{"formula": "tetragonal KTaCl6 (potassium tantalum chloride)", "sg": "P4/n, no. 85", "xc": "r2SCAN+rVV10", "theoretical direct band gap [eV]": 3.15}